First-principles data

TiTcPdAl in F-43m
functional: PET-OMat-S (machine-learned potential)
formation energy: -0.65 eV per atom

Cs3Ag2I in P4/mmm, ε_[100] = +1.5%, uniaxial
functional: DFT-HSE06
computed smallest direct gap: 1.292 eV
energy relative to the unstrained cell: 0.496 meV/atom
uniaxial stress, positive in tension: 0.213 GPa

PtAgSn6 in R-3
functional: DFT-HSE06
formation energy: -0.05 eV per atom

In4NP2As in Pm
functional: PET-OMAD-S (machine-learned potential)
formation energy: -0.06 eV per atom

SnMo2Se4Te2 in P3m1
functional: r2SCAN+rVV10
volume: 24.7 Å³ per atom

Cs2KSnOF5 in I4mm
functional: DFT-r2SCAN
shear modulus (Hill average): 18.56 GPa
Young's modulus (Hill average): 47.42 GPa
elastic constant C11: 59.64 GPa
elastic constant C12: 32.50 GPa
elastic constant C13: 18.91 GPa

Cd2SnCuSe4 in Imm2
functional: rev-vdW-DF2
computed band gap: 0.00 eV

YRh2GaSn in P4/nmm
functional: MVS
density of states within about 0.2 eV of the Fermi level: 0.674 states/eV per atom

Mg4CdZnS6 in P2/m
functional: optB88-vdW
electron effective mass: 0.30 electron masses

Ba2Cu2Cd2O5 in C2/m
functional: DFT-PBEsol
lowest optical phonon at the zone centre (negative if imaginary): 57.34 cm⁻¹

carbon ditelluride in Pa-3
functional: r2SCAN+rVV10
computed smallest direct gap: 1.481 eV

Sc4SnSe3 in Cmmm
functional: optB88-vdW
computed band gap: 0.00 eV

PbSbF5 in Cc
functional: HSEsol
computed smallest direct gap: 5.733 eV

Li2HgGeS2Se2 in Fmm2, under biaxial strain of -2% in the (001) plane
functional: DFT-HSE06
computed smallest direct gap: 2.265 eV
energy relative to the unstrained cell: 3.837 meV/atom
mean in-plane stress, positive in tension: -1.374 GPa

YCo2Al2 in I4/mmm
functional: DFT-HSE06
bulk modulus: 125 GPa

MgCd2Cu2O5 in Cm
functional: HISS
remark: not the ground state
largest spin moment on one atom: 0.782 μB

karrooite (magnesium dititanate) in Cmcm, under biaxial strain of +1.6% in the (010) plane
functional: DFT-r2SCAN
remark: doubtful
hole mass (harmonic mean over directions): 1.159 m_e

La3Tl in Pm-3m
functional: DFT-r2SCAN
density of states within about 0.2 eV of the Fermi level: 1.429 states/eV per atom
mean Fermi velocity: 2.823 10⁵ m/s

C14H14Cl2N2OZn in P-1, pressurized to 1 GPa
functional: DFT (LDA)
remark: doubtful
hole mass (harmonic mean over directions): 1.732 m_e

GeTeF6 in R-3, pressurized to 10 GPa
functional: DFT-HSE06
electron effective mass: 0.88 electron masses

C4H6N4O3S2 in P-1, pressurized to 2 GPa
functional: r2SCAN+D3(BJ)-ATM
remark: doubtful
hole mass (harmonic mean over directions): 4.969 m_e

MgLaYAl in P-43m
functional: vdW-DF2
volume: 28.4 Å³ per atom

MnFeNi6 in P4/mmm
functional: MEAM (force field)
volume: 11.3 Å³ per atom

YIr2In in P63/mmc
functional: DFT-r2SCAN
density of states within about 0.2 eV of the Fermi level: 0.953 states/eV per atom

Sr4PSbICl in P-1, P-1-type ordering
functional: DFT-r2SCAN
energy relative to the P2/m order: -4.013 meV/atom

CoCuAuNi2 in P4mm, under biaxial strain of +1.6% in the (001) plane
functional: DFT-PBEsol
lattice constant a: 2.692 Å
lattice constant c: 16.59 Å
density: 12.07 g/cm³
mean distance to the nearest neighbour: 2.483 Å
shortest distance from Au to its first shell of neighbours: 2.661 Å
longest distance from Au to its first shell of neighbours: 2.705 Å

Zr2Nb3CrN6 in P3m1, treated as non-magnetic
functional: DFT-r2SCAN
density of states within about 0.4 eV of the Fermi level: 0.450 states/eV per atom

Zn4InAlO7 in P63/mmc
functional: HSE03
computed band gap: 2.74 eV

InAl4As4Sb in R3m, under biaxial strain of +1% in the (0001) plane
functional: DFT-PBEsol
hole mass (harmonic mean over directions): 0.206 m_e
energy relative to the unstrained cell: 2.063 meV/atom
mean in-plane stress, positive in tension: 1.312 GPa

Mo3Ir2Ni in P-6m2
functional: vdW-DF-cx
remark: doubtful: it includes the strain energy of another functional's geometry
formation energy: -0.08 eV per atom

NbV4Rh in F-43m, ε_[001] = -1.5%, uniaxial
functional: DFT-PBEsol
volume: 13.8 Å³ per atom

ZrCu4Ga in F-43m
functional: DFT-HSE06
formation energy: -0.13 eV per atom